When tetragonal MoTaN (P4/nmm) is calculated with DFT-r2SCAN, the density of states within about 0.4 eV of the Fermi energy is 0.228 states/eV per atom.
When a Ti_Hf center in hexagonal Co₃MnHf₂ (P6₃/mmc) (1/12 substitution) is calculated with DFT-r2SCAN (remark: not the ground state; doubtful), the density of states within about 0.4 eV of the Fermi energy is 0.899 states/eV per atom, the DOS spin polarization near E_F is -27.68 %, the net spin magnetization integrated over the cell is 30.03 Bohr magnetons and the largest atomic spin magnetic moment is 2.913 Bohr magnetons.
We ran HSEsol on a N_O center in hexagonal La₅Si₃O (P6₃/mcm) (1/4 substitution) and found that its density of states within about 0.4 eV of the Fermi energy is 0.369 states/eV per atom.
When an As_Se center (site 3 of 4) in orthorhombic ReTa₃Se₈ (Imm2) (12.5% As doping) is calculated with rVV10, the density of states within about 0.4 eV of the Fermi energy is 0.440 states/eV per atom.